{"compound": "HfMoSb4", "space_group": "No. 8", "method": "r²SCANh", "E_f [eV/atom]": -0.27}
{"compound": "Mn17Fe12", "space_group": "No. 217", "method": "r2SCAN", "E_f [eV/atom]": 0.11}
{"compound": "Cu3Zn", "space_group": "No. 187", "method": "r2SCAN", "E_f [eV/atom]": -0.03, "measured": "Cu3Zn (phase not stated): formation enthalpy -30.1 kJ/mol (298 K)"}
{"compound": "Li5Ni5Sn2O12", "space_group": "No. 5", "method": "r²SCAN+U", "E_f [eV/atom]": -1.72}
{"compound": "DyNiAl", "space_group": "P-62m", "method": "r2SCAN", "E_f [eV/atom]": -0.62}
{"compound": "HfFeAl", "space_group": "Amm2", "method": "r2SCAN", "E_f [eV/atom]": -0.39}
{"compound": "CuRuO4", "space_group": "No. 65", "method": "r2SCAN", "E_f [eV/atom]": -0.86}
{"compound": "Cs2Ca3I8", "space_group": "No. 12", "method": "r²SCAN+rVV10", "E_f [eV/atom]": -1.81}
{"compound": "CsC2NS2O4F6", "space_group": "No. 15", "method": "HSE06+D3", "E_f [eV/atom]": -1.44}
{"compound": "V5GaC2", "space_group": "No. 38", "system": "no spin", "method": "r2SCAN", "E_f [eV/atom]": -0.42}
{"compound": "K2S3", "space_group": "No. 36", "method": "r2SCAN", "E_f [eV/atom]": -0.95, "measured": "formation enthalpy -474 kJ/mol, or -0.983 eV/atom (orthorhombic)"}
{"compound": "CoTeO4", "space_group": "P21/c", "method": "r2SCAN", "E_f [eV/atom]": -1.16}